Calculated properties

1. Ce2GeCl2 (P-3m1): rev-vdW-DF2 (remark: doubtful: the average over energy may be far from the value at the Fermi level itself, and can even change the other way) average DOS within approximately ±0.4 eV of the Fermi level 2.878 states/eV per atom
2. Ni6Zn8Ga (R-3, No. 148), (0001) facet, 9.7 Å film: DFT-HSE06 vacuum work function 4.02 eV
3. YScAs (P4/nmm, No. 129), (100) facet, 12.2 Å film: DFT-r2SCAN vacuum work function 3.42 eV
4. SrIn2I4 (C2/m, No. 12), Br on the I site (3-fold site), 1 in 20: r²SCAN+rVV10 a-axis lattice constant 15.25 Å, unit-cell edge length b 4.726 Å, lattice constant c 10.32 Å, mean distance between the dopant and its 3 nearest neighbours 3.053 Å, ΔV/V (per-atom volumes) -0.316 %
5. Sc2ZnAl2 (P4/mbm, No. 127), (100) facet, 13.1 Å film: DFT-r2SCAN average DOS within approximately ±0.2 eV of the Fermi level 0.737 states/eV per atom
6. Y3TaO7 (P-1, No. 2): AK13 calculated largest energy gap near the Fermi level 4.170 eV, calculated electronic gap between occupied and empty levels 4.170 eV
7. Pd7InSb2 (I4/mmm): DFT-PBEsol average DOS within approximately ±0.4 eV of the Fermi level 0.327 states/eV per atom
8. CoPt6Ni5 (Cmmm): EAM (force field) average volume per atom 12.7 Å³/atom
9. CaPdCuGa (R3m): DFT-PBEsol (remark: without LO-TO splitting) highest-frequency Γ mode without LO–TO splitting 229 cm⁻¹
10. Pt2ZnGa2 (P4/mbm, No. 127), (100) facet, 6.9 Å film: DFT-r2SCAN average DOS within approximately ±0.2 eV of the Fermi level 0.283 states/eV per atom
11. alpha-MnMoO4 (C2/m), Co substituting for Mn (site 2 of 2), 1 in 4: DFT-r2SCAN (remark: not the ground state) substitution energy 1.98 eV
12. Ni6Zn2Ge, (10-10) surface slab, about 12 Å thick (on the ordered crystal's own axes): DFT-r2SCAN vacuum work function 4.84 eV
13. Zr2MnRh (P4/mmm), (110) surface, 4.5 Å film: HISS (remark: doubtful: a missing or small moment may come from starting with too little spin, or none) vacuum work function 3.53 eV
14. In7GaSe8, neutral In vacancy (site 1 of 3) in a sheet, 32-atom cell: DFT-HSE06 (remark: doubtful) net spin magnetic moment per cell 0.000 μ_B, maximum site-projected spin moment 0.000 μ_B
15. CuAu-ordered CuInS2 (P-4m2), Pt substituting for Cu, 1 in 8: r²SCAN+rVV10 substitution energy 1.53 eV
16. Mg5Rh6Sn (Cmmm), (010) surface, 13.1 Å film: DFT-PBEsol calculated VBM–CBM gap 0.00 eV
17. Ca2Pd3Al4Ge (P-4m2, No. 115): DFT-r2SCAN average DOS within approximately ±0.4 eV of the Fermi level 0.431 states/eV per atom
18. Fe4CoPd2Ni (P4/mmm, No. 123), neutral interstitial H, 32-atom cell: DFT-PBEsol average DOS within approximately ±0.4 eV of the Fermi level 0.919 states/eV per atom, spin polarization near the Fermi level -40.59 %, net spin magnetic moment per cell 54.04 μ_B, maximum site-projected spin moment 2.756 μ_B
19. Y2Cu2O2SeS (Imma, No. 74): r²SCAN+rVV10 conduction-band effective mass 0.31 m_0
20. TiTaW2 (Imm2, No. 44), (010) facet, 6.8 Å film: DFT-r2SCAN average DOS within approximately ±0.2 eV of the Fermi level 1.087 states/eV per atom
21. orthorhombic YVO3, Se on the O site (5-fold site), 1 in 24: DFT-r2SCAN net spin magnetic moment per cell 16 μ_B, maximum site-projected spin moment 1.635 μ_B
22. IrRhNi2 (I-4m2, No. 119), (100) facet, 3.6 Å film: DFT (LDA) vacuum work function 5.25 eV
23. BaAg2AlSe4 (I222): DFT-PBEsol bulk modulus 48 GPa
24. NiRh2Al3 (P-3m1, No. 164), neutral Rh vacancy, 36-atom cell, from the pure elements: DFT-r2SCAN E_form 1.73 eV
25. Sc2InS, (11-20) surface slab, about 9 Å thick (on the ordered crystal's own axes), with Se for the outermost S: DFT-PBEsol average DOS within approximately ±0.2 eV of the Fermi level 0.773 states/eV per atom
26. HfTi7Zn4N4 (C2/m), close pair: DFT-HSE06 (remark: doubtful: it includes the strain energy of another functional's geometry) E_int of the pair (< 0 for attraction) -0.053 eV
27. D024 TiPt3 (P63/mmc), Si substituting for Pt (site 2 of 2), 1 in 24: DFT-r2SCAN average DOS within approximately ±0.4 eV of the Fermi level 0.575 states/eV per atom
28. BaPt2Zn4 (P42/mnm, No. 136), (100) facet, 11.8 Å film: r²SCAN-L vacuum work function 3.78 eV
29. Al4NAs3 (C2, No. 5), neutral As vacancy (site 1 of 2), 48-atom cell: DFT-r2SCAN average DOS within approximately ±0.4 eV of the Fermi level 0.075 states/eV per atom
30. α-MoO3, vanadium on the Mo site, 25% V: rVV10+SOC (remark: doubtful: the moment doesn't fit the electron count, so bands are partly filled on this k-mesh) calculated largest energy gap near the Fermi level 0.979 eV, calculated electronic gap between occupied and empty levels 0.000 eV; vs observed: undoped MoO3 (Pnma): band gap = 2.9 eV (direct)
31. NbNiGe (I4/mmm), (001) surface, 19.3 Å film: DFT-HSE06 average DOS within approximately ±0.2 eV of the Fermi level 0.385 states/eV per atom
32. Sr2AuBi (Fm-3m), (110) surface, 5.6 Å film: PET-OMAD-S (machine-learned potential) E_surf 0.47 J/m2